RhSi [Pnma, no. 62], substitutional Pt on the Si site by DFT-r2SCAN (remark: not checked against measurements) => solution energy (against bulk Pt and bulk Si) 3.05 eV
4H-SiC (P63mc) with Tl on 1.56% of the C sites (7.6×10²⁰ cm⁻³), periodic array of neutral dopants, site beside 4 Si (hexagonal), at the undoped r2SCAN lattice, site symmetry 3m, no spin-orbit coupling by DFT-r2SCAN (remark: not checked against measurements; another form is close in energy, and other methods may prefer it) => calculated change in the band gap on doping (between the host-like band edges) 0.130 eV
gaseous PdS, name: palladium monosulfide by binary-encounter-Bethe (BEB) theory on G0W0 levels//ωB97X-D3(BJ) (remark: not checked against measurements) => total electron-impact ionization cross section at 70 eV 10.9 Å², total electron-impact ionization cross section at 100 eV 10.6 Å², total electron-impact ionization cross section at 200 eV 8.46 Å², total electron-impact ionization cross section at 500 eV 5.04 Å², total electron-impact ionization cross section at 1000 eV 3.07 Å²
(111)-oriented CoSi2 with a bare surface ending in the atomic planes Si, Co, Si, C atom (bonded to 3 H and N; C-N 1.44 Å) of intact adsorbed Al(NMe2)3, 0.91 nm⁻² coverage by r2SCAN on r2SCAN+rVV10 geometries => Bader charge of C (ground state) 0.40 e
Zr adatom on Ir(111) by transition-state theory on PBEsol with r2SCAN+rVV10's prefactor (remark: the same calculation in r2SCAN+rVV10 missed its lab check on barriers) => rate per path of hopping in the easiest direction (25 °C) 370000 s⁻¹, rate per path of hopping in the easiest direction (100 °C) 8.8e+06 s⁻¹, rate per path of hopping in the easiest direction (250 °C) 3.3e+08 s⁻¹, rate per path of hopping in the easiest direction (400 °C) 2.4e+09 s⁻¹
stibnite Sb2S3 [Pnma], interstitial Al by DD-RSH-CAM (remark: a lower state may be missing; this method missed its lab check) => transition level above valence band (+3/+1) 1.00 eV, transition level below conduction band (+3/+1) 0.81 eV
hydroxylated α-cristobalite SiO2(101) (single silanols, 4.9 OH/nm²), band of the torsion of CH3 bonded to C (one mode per cell) at the reacting site after the step O-HfCl3* + tBuOH → O-HfCl2(OtBu)* + HCl (earlier: HfCl4 binds at O-H and loses Cl as HCl), cell area 1.6 nm² by rev-vdW-DF2 (remark: not checked against measurements; the product may have lower forms) => infrared intensity (per cell, field normal to the surface) 0.1 km/mol
ordered In0.75Al0.25As [P-43m, no. 215], Mn interstitial, ordered phase of the alloy by r2SCAN+rVV10 => distance from the Mn atom to its nearest neighbour, As (charge +2) 2.56 Å
alpha-Al2O3 [R-3c, no. 167], substitutional Cd on the Al site, net charge +1, spin quantum number 1, approx. C3 local symmetry by DD-PBE0 on HSE06 geometries (remark: such values missed their lab check; not corrected for spin contamination; values under 150 MHz may be the supercell's) => zero-field splitting D (spin-spin part only) -24 MHz, size of the zero-field splitting E (spin-spin part only) 0.00 MHz
amorphous indium gallium zinc oxide with an atomic ratio of In:Ga:Zn = 10:1:1, In atom (bonded to 5 O at 2.08 to 2.37 Å), defect-free, melt-quenched sample 7 by LAK on r2SCAN geometries (remark: such values missed their lab check, which had only other elements; a learned potential made the glass) => quadrupole coupling C_Q of ¹¹⁵In 216 MHz
amorphous In-Ga-Zn oxide (In:Ga:Zn = 2:1:3), O atom (bonded to 2 In and 1 Zn at 1.88 to 2.09 Å), defect-free, quenched sample 4 by r2SCAN with semicore states (remark: such values missed their lab check; a learned potential made the glass) => quadrupole coupling C_Q of ¹⁷O 5.37 MHz
the reaction NH3* → NH2* + H* on Mo(321) precovered with 7.2 Cl per nm², 1.11 nm² cell by harmonic transition-state theory on r2SCAN+rVV10//rev-vdW-DF2 (remark: the same calculation in rev-vdW-DF2 missed its lab check on clean surfaces' barriers) => log10 of the forward rate constant in s⁻¹ (200 °C) 3.4, log10 of the forward rate constant in s⁻¹ (300 °C) 5.0, log10 of the forward rate constant in s⁻¹ (400 °C) 6.1, log10 of the backward rate constant in s⁻¹ (300 °C, per site at unit coverages) -2.6
pristine Al(111), band of the rock of CH3 bonded to Si (the 3rd highest in wavenumber of 3 such; one mode per cell) at the reacting site before the step SiMe3* → SiMe2* + Me* (earlier: SiMe3(NMe2) dissociates at its bond to NMe2), cell area 1.1 nm² by r2SCAN+rVV10 (remark: not checked against measurements) => infrared intensity (per cell, field normal to the surface) 0.1 km/mol
HfF4 in the amorphous phase, ligand transfer F* + TiCl4 → Cl* + TiFCl3, which hands Cl to a top Hf atom (originally bonded to 6 F), 1.39 nm² surface cell by ωB97M-V//r2SCAN+rVV10 (remark: r2SCAN+rVV10 missed its lab check on barriers; a higher saddle may lie on the way; a lower path may exist; a more strongly bound state lies off this path; one site of one small amorphous model) => overall barrier (largest rise from any state to a later one, desorption included) 0.82 eV
β-Ga2O3, substitutional Mo on the Ga site, Ga site with 6 O ligands, mean bond length 2.00 Å, net spin moment 1 μB when the charge is +2 and 2 μB when it is +1 by HSE06 + one-dimensional multiphonon theory (remark: from an extrapolated curve; other routes probably dominate; depends on where the coupling is taken; such values missed their lab check badly, and real capture can be far faster) => direct multiphonon capture cross-section at 300 K (electron capture at charge +2) 2.1e-17 cm², direct multiphonon capture cross-section at 150 K (electron capture at charge +2) 1.4e-17 cm², direct multiphonon capture cross-section at 450 K (electron capture at charge +2) 4.6e-17 cm², direct multiphonon capture coefficient at 300 K (electron capture at charge +2) 4.6e-10 cm³/s, activation energy of the capture cross-section near 300 K (electron capture at charge +2) 0.04 eV
α-TeO2 [P41212, no. 92], substitutional Ag on the Te site by DD-RSH-CAM (remark: less sure for a partly filled d or f shell; the host's gap may be too wide) => transition level above valence band (+1/-2) 1.70 eV, transition level below conduction band (+1/-2) 3.27 eV, transition level above valence band (-2/-3) 2.15 eV, transition level below conduction band (-2/-3) 2.82 eV
gaseous Ge(OEt)4, name: tetraethoxygermane by G0W0@ωB97X-D3(BJ)//ωB97X-D3(BJ) => binding energy of occupied level 7 (counted from the highest, with levels of like energy grouped) 13.5 eV, binding energy of occupied level 8 (counted from the highest, with levels of like energy grouped) 13.8 eV, binding energy of occupied level 9 (counted from the highest, with levels of like energy grouped) 14.4 eV, binding energy of occupied level 10 (counted from the highest, with levels of like energy grouped) 14.9 eV, binding energy of occupied level 11 (counted from the highest, with levels of like energy grouped) 15.1 eV, binding energy of occupied level 12 (counted from the highest, with levels of like energy grouped) 15.5 eV
ligand redistribution InCl3(g) + Ga(CH3)3(g) → In(CH3)Cl2(g) + Ga(CH3)2Cl(g) by CCSD(T)//ωB97X-D3(BJ) (remark: not checked against measurements) => reaction enthalpy at 298 K -47.7 kJ/mol
amorphous indium gallium zinc oxide with an atomic ratio of In:Ga:Zn = 4:1:1, O atom (bonded to 3 In at 2.06 to 2.10 Å), defect-free, melt-quenched sample 6 by r2SCAN with semicore states (remark: such values missed their lab check; a learned potential made the glass) => quadrupole coupling C_Q of ¹⁷O 4.88 MHz
one Ta atom on free-standing pristine monolayer 1H-MoS2, at 4% biaxial tension by rev-vdW-DF2 on r2SCAN+rVV10 geometries (remark: not checked against measurements; a trap on the path costs more to leave; the highest hop lies on one face, not in the crossing; assumes that the spin changes freely) => barrier to pass through the sheet from where it lands 1.18 eV
Si vacancy with added 3 H near the interface of pseudomorphic Si0.75Ge0.25 on Si(001), within Si0.75Ge0.25, 3.4 Å from interface no. 1 by HISS (remark: one site in one model; not checked against measurements) => binding energy (positive if bound) relative to 3 free H atoms (charge +1 before and after) 9.55 eV, binding energy (positive if bound) relative to 3 free H atoms (Fermi level at the VBM of Si0.75Ge0.25) 9.55 eV, binding energy (positive if bound) relative to 3 free H atoms (Fermi level at the CBM of Si0.75Ge0.25) 8.58 eV
rhombohedral Bi2Te3, substitutional Cd on the Bi site, best-case growth conditions for incorporation, μ_Cd = -1.03 eV and μ_Bi = -0.67 eV with the elemental standard states as zero by r2SCAN+rVV10 with HSE06 band edges + a hydrogenic model with r2SCAN's band mass (remark: not checked against measurements) => formation energy with Fermi level at valence band top (charge 0) 0.69 eV
cubic SrTiO3 [Pm-3m], Er on Sr's site, in the growth that favours it most, with chemical potentials relative to the elements of -2.54 eV for Er and -2.13 eV for Sr by r2SCAN with HSE06 band edges (remark: the guest's 4f shell is frozen; not checked against measurements) => formation energy with Fermi level at valence band top (charge +1) -2.95 eV, formation energy with Fermi level in mid gap -1.28 eV
GaMe3 adsorbed on bare rutile GeO2(110), coverage 0.93 per nm², reacted: split into GaC2H6 (on O) and CH3 (on Ge), 1 Ga-C bond opened by HSE06-D3//r2SCAN+rVV10 (remark: not checked against measurements; depends on the slab's thickness; other products may be lower) => reactive adsorption energy from the gas (negative if exothermic) -2.74 eV